At the DFT (r2SCAN) level, Ir₂CoPdSi₂ (space group P3m1) (constrained to the Ir₂CoNiSi₂ lattice) shows a mean distance to the nearest neighbour of 2.385 Å and a mean distance from the Pd site to its first shell of neighbours of 2.667 Å. According to DFT (LDA), hexagonal VB₂ has a bulk modulus of 316 GPa. When it is measured, the bulk modulus is 322 GPa. At the DFT (PBEsol) level, Ni₆Au₂SnPb₁₁ (space group Pm) shows a volume of 21.8 Å³/atom. At the PET-OMat-S (machine-learned potential) level, Ag₄Cu₃ (space group I4/mmm) shows a formation energy of 0.07 eV/atom. At the TM level, Ta₂TiMoSi₄ (space group Pmm2) ([010] axis strained uniaxially by -0.5%) shows a density of states within about 0.2 eV of the Fermi level of 0.425 states/eV per atom. According to HSE06@PBE, Zn3SSeTe (space group Imm2) (-1.5% uniaxial strain along [010]) has a computed smallest direct gap of 1.900 eV. At the r²SCANh level, ilmenite-type CuVO3 (space group R-3) (+4.5% uniaxial strain along [0001]) shows a computed smallest direct gap of 1.364 eV. According to SOGGA11, TaCo₄ (space group I4/m) (remark: doubtful: it relaxed to a cell whose proportions differ from the given one's by over 8%) has a formation energy of -0.09 eV/atom.